Q: What does r²SCAN + SOC give for hole carriers in Zn6VO4(PO4)3 (P1, #1) (remark: The holes are so heavy that they may hop rather than move in bands, which the calculation assumes)?
A: The Seebeck coefficient at 900 K (doping 1e+18 per cm³) is 820 μV/K, the Seebeck coefficient at 900 K (doping 1e+19 per cm³) is 622 μV/K, the Seebeck coefficient at 900 K (doping 1e+20 per cm³) is 423 μV/K and the Seebeck coefficient at 900 K (doping 1e+21 per cm³) is 226 μV/K.

Task: estimate the HSE06 + SOC result for hole carriers in ordered Zr0.5Ti0.5O2 (P2/c, #13).
Answer: Seebeck coefficient at 900 K (doping 1e+18 per cm³) 866 μV/K, Seebeck coefficient at 900 K (doping 1e+19 per cm³) 668 μV/K, Seebeck coefficient at 900 K (doping 1e+20 per cm³) 470 μV/K and Seebeck coefficient at 900 K (doping 1e+21 per cm³) 279 μV/K

Task: estimate the HSE06 + SOC result for conduction-band electrons in InGeTe3 (R-3, #148).
Answer: Seebeck coefficient at 900 K (doping 1e+18 per cm³) -586 μV/K, Seebeck coefficient at 900 K (doping 1e+19 per cm³) -454 μV/K, Seebeck coefficient at 900 K (doping 1e+20 per cm³) -263 μV/K and Seebeck coefficient at 900 K (doping 1e+21 per cm³) -94 μV/K

Q: What does HSE06 + SOC give for hole carriers in Y3O3S (R-3, #148)?
A: The Seebeck coefficient at 900 K (doping 1e+18 per cm³) is 750 μV/K, the Seebeck coefficient at 900 K (doping 1e+19 per cm³) is 610 μV/K, the Seebeck coefficient at 900 K (doping 1e+20 per cm³) is 411 μV/K and the Seebeck coefficient at 900 K (doping 1e+21 per cm³) is 207 μV/K.